amorphous 5:1:3 indium-gallium-zinc oxide, Zn atom (bonded to 3 O and 1 H; to 4 O without the defect; 1.78 Å from the defect) at an O vacancy holding one H (charge -1; as H on metal; the missing O was bonded to 1 Ga and 2 Zn; nearest metals In at 1.6 Å, In at 1.8 Å, Zn at 1.9 Å, Zn at 3.5 Å and In at 3.6 Å) by HSE06 on r2SCAN geometries (remark: such values missed their lab check; a learned potential made the glass; it may ionize in a larger cell; metals trap two of the electrons, and in HSE06 such forms are almost never as stable as charge +1) => quadrupole coupling C_Q of ⁶⁷Zn -26.5 MHz
c-silicon, substitutional Sb neighboring substitutional C, charge 0, spin 1/2, about C3v symmetry, nucleus: Si with 4 Si at 2.35 to 2.37 Å, 3.49 Å from the atom with the most spin, mean of 3 alike by r2SCAN on HSE06 geometries (remark: the isotropic part lacks core polarization) => isotropic ²⁹Si hyperfine coupling a -12.3 MHz, axial ²⁹Si hyperfine coupling b (A∥ = a + 2b) -0.89 MHz
gas-phase ligand exchange between Rh(CH2CHCH2)(CO)2 and AlCl3 to form RhCl(CO)2 and Al(CH2CHCH2)Cl2 by r2SCAN-D4//ωB97X-D3(BJ) (remark: not checked against measurements) => reaction enthalpy at 298 K 164.1 kJ/mol
copper in #225, B_i-C_i defect pair, 108-site supercell, pair separation 3.87 Å, 1 common host neighbor, B coordinated by 6 Cu and C by 6 Cu by PBEsol on rescaled r2SCAN geometries (remark: not checked against measurements; the lone B has another site of nearly the same energy) => binding energy (positive if they attract) 0.115 eV
quartz (silicon dioxide) in #154, O self-interstitial neighboring a Zr atom occupying a Si lattice site, charge +2, spin 1, about C1 symmetry, nucleus: Zr with 5 O at 1.89 to 2.36 Å, part of the defect, 3.45 Å from the atom with the most spin by DD-PBE0 on HSE06 geometries (remark: the isotropic part is numerically unsure by about 3 MHz; the isotropic part lacks core polarization) => isotropic ⁹¹Zr hyperfine coupling a 0.25 MHz
otherwise H-covered Ge(001)-2×1, strained by +1.5% in its plane, reaction Cl* + H* → HCl(g) (recombinative desorption; both atoms leave one Ge atom) with both atoms from the first of two neighbouring top atoms that aren't dimerised (GeH-Cl and GeH-H), 2.64 nm² cell by HSE06-D3(BJ)//r2SCAN+rVV10 (remark: r2SCAN+rVV10 missed its lab check on barriers) => activation barrier 2.02 eV, reverse barrier (from the adsorbed products) 0.75 eV
clean distorted cubic TaN(100) surface with an adsorbed Sb_5 cluster, most stable 3D or vertical isomer by DFT (PBEsol) (remark: a soft, vacancy-free slab, unlike the real crystal) => shortest Sb-Sb distance within the cluster 2.81 Å, shortest distance to a surface N atom 2.76 Å, net Bader charge on the cluster -0.94 e, net Hirshfeld spin moment on the cluster 0.0 μB, adhesion energy against the free cluster frozen in this shape (positive if bound) 7.32 eV
Zr on W's site in free-standing monolayer 2H-WSe2 by HSE06 hybrid DFT (remark: a lower bound, as the guest's own compounds aren't counted; not checked against measurements) => formation energy when neutral (W-rich, with Zr from hcp Zr) -0.98 eV, formation energy when neutral (Se-rich, with Zr from hcp Zr) -2.92 eV
Cu2O in Pn-3m, F on O's site by r2SCAN with HSE06 band edges (remark: spin-orbit coupling matters here, and is left out; may be too deep; a charge may not be stable; the carriers probably lie mostly on the host's atoms; this method missed its lab check) => transition level above valence band (+1/0) 0.03 eV, transition level below conduction band (+1/0) 2.00 eV
aqueous reaction Si(OH)2(OSiH3)(C(CH3)3) + HF → SiF(OH)2(C(CH3)3) + SiH3(OH), un-ionized molecules at 1 M in pure water, without explicit solvation by ωB97M-V/C-PCM//B3LYP-D4 (remark: checked against only a few measurements) => Gibbs energy of reaction at 25 °C -29.9 kJ/mol
layered hexagonal (held flat) AlN with Lu on 16.7% of the cation sites, clamped to the wurtzite phase's (0001) plane at +3% biaxial strain, one quasi-random Al40Lu8N48 cell by DFT-LDA (remark: not checked against measurements) => lattice constant a 3.284 Å, lattice constant c 4.356 Å
Rh in Fm-3m, C trapped at a vacancy, vacancies in equilibrium, under 1 bar each of CH4 and H2, if no compound forms by r2SCAN+rVV10 on rescaled r2SCAN geometries (remark: not checked against measurements) => log10 of the solubility in C atoms per host atom (100 °C) -38.4, log10 of the solubility in C atoms per host atom (400 °C) -18.6, log10 of the solubility in C atoms per host atom (800 °C) -9.2